DFT (r2SCAN) run on amorphous indium gallium zinc oxide with an atomic ratio of In:Ga:Zn = 2:3:1, O atom (bonded to 1 In and 1 Ga; 2.59 Å from the defect) at an O vacancy with one H 2.5 Å away (charge -1; as H on metal; the missing O was bonded to 2 Ga and 1 Zn; the metals nearest to the vacant site are Ga at 1.4 Å, Zn at 1.6 Å, Ga at 2.9 Å, Ga at 3.4 Å and Zn at 3.4 Å) (remark: such values missed their lab check; a learned potential made the glass; metals trap two of the electrons, and in HSE06 such forms are almost never as stable as charge +1) finished: electric quadrupole coupling constant C_Q of the O-17 nucleus = -6.41 MHz, asymmetry parameter η of the electric field gradient tensor = 0.73
LAK on r2SCAN geometries run on amorphous Ga-Zn mixed oxide with a molar Ga-to-Zn ratio of 1:1, O atom (bonded to 3 Ga; 3.62 Å from the defect) at an O vacancy (charge +2; the missing O was bonded to 3 Ga; nearest metals Ga at 1.8 Å, Ga at 1.8 Å, Ga at 2.3 Å, Zn at 3.3 Å and Zn at 3.4 Å) (remark: such values missed their lab check; a learned potential made the glass; includes a lasting rearrangement of the glass) finished: electric quadrupole coupling constant C_Q of the O-17 nucleus = 5.47 MHz
HSE06 on r2SCAN geometries run on amorphous Ga-Zn mixed oxide with a molar Ga-to-Zn ratio of 1:5, O atom (bonded to 4 Zn; 2.62 Å from the defect) at interstitial H (charge -1; as H on metal; nearest metals Zn at 1.6 Å, Zn at 1.7 Å, Zn at 3.1 Å, Zn at 3.5 Å and Ga at 3.5 Å) (remark: such values missed their lab check; a learned potential made the glass; usually not the lowest form at this charge; includes a lasting rearrangement of the glass) finished: electric quadrupole coupling constant C_Q of the O-17 nucleus = 2.59 MHz
LAK on r2SCAN geometries run on amorphous In-Zn mixed oxide with a molar In-to-Zn ratio of 1:2, O atom (neighbours Zn at 1.99 Å (which has 4 O), Zn at 2.01 Å (4 O), Zn at 2.01 Å (4 O), In at 2.08 Å (4 O); 2.63 Å from the defect) at an O vacancy (charge 0; the missing O was bonded to 2 In and 1 Zn; nearest metals In at 1.6 Å, Zn at 1.6 Å, In at 2.1 Å, Zn at 2.9 Å and Zn at 3.2 Å) (remark: such values missed their lab check; a learned potential made the glass) finished: electric quadrupole coupling constant C_Q of the O-17 nucleus = 2.02 MHz, asymmetry parameter η of the electric field gradient tensor = 0.68
LAK on r2SCAN geometries run on amorphous In-Ga-Zn oxide (In:Ga:Zn = 5:1:6), O atom (bonded to 1 Ga and 3 Zn; 2.48 Å from the defect) at interstitial H (charge -1; as H on metal; nearest metals Zn at 1.6 Å, Zn at 1.9 Å, In at 2.0 Å, Zn at 2.2 Å and In at 3.4 Å) (remark: such values missed their lab check; a learned potential made the glass; usually not the lowest form at this charge; the sign means little, as η is near 1) finished: electric quadrupole coupling constant C_Q of the O-17 nucleus = 2.37 MHz
LAK on r2SCAN geometries run on amorphous indium gallium zinc oxide with an atomic ratio of In:Ga:Zn = 5:1:3, O atom (neighbours Zn at 1.96 Å (which has 3 O), Zn at 2.05 Å (5 O), In at 2.13 Å (6 O), In at 2.28 Å (5 O); 2.53 Å from the defect) at an O vacancy with one H 3.0 Å away (charge -1; as H on metal; the missing O was bonded to 1 Ga and 2 Zn; the metals nearest to the vacant site are Ga at 1.6 Å, Zn at 1.7 Å, Zn at 2.0 Å, Zn at 3.0 Å and Zn at 3.2 Å) (remark: such values missed their lab check; a learned potential made the glass; it may ionize in a larger cell; metals trap two of the electrons, and in HSE06 such forms are almost never as stable as charge +1) finished: electric quadrupole coupling constant C_Q of the O-17 nucleus = 1.63 MHz, asymmetry parameter η of the electric field gradient tensor = 0.74
DFT (r2SCAN) run on amorphous indium gallium zinc oxide with an atomic ratio of In:Ga:Zn = 1:4:1, O atom (bonded to 3 Ga; 2.99 Å from the defect) at an O vacancy holding one H (charge +1; as H on metal; the missing O was bonded to 1 In and 3 Ga; nearest metals Ga at 1.9 Å, Ga at 2.1 Å, Ga at 2.5 Å, In at 2.5 Å and Ga at 3.2 Å) (remark: such values missed their lab check; a learned potential made the glass) finished: electric quadrupole coupling constant C_Q of the O-17 nucleus = 5.14 MHz, asymmetry parameter η of the electric field gradient tensor = 0.15
LAK on r2SCAN geometries run on amorphous In-Ga oxide (In:Ga = 1:1), O atom (bonded to 2 In and 1 Ga; 3.31 Å from the defect) at an O vacancy holding one H (charge +1; as H on metal; the missing O was bonded to 1 In and 2 Ga; nearest metals Ga at 1.9 Å, In at 2.2 Å, Ga at 2.4 Å, Ga at 2.9 Å and Ga at 3.5 Å) (remark: such values missed their lab check; a learned potential made the glass) finished: electric quadrupole coupling constant C_Q of the O-17 nucleus = 4.25 MHz